Calculations on Mo2NbS8W [No. 156] (+1.5% biaxial strain in the (0001) plane) with GFN1-xTB (tight binding) (remark: doubtful: the average over energy may be far from the value at the Fermi level itself, and can even change the other way) yield a density of states within about 0.4 eV of the Fermi level of 0.242 states/eV per atom.
With LDA, we obtain for Ta2Nb2CN3 [Cm] a volume of 12.9 Å³ per atom.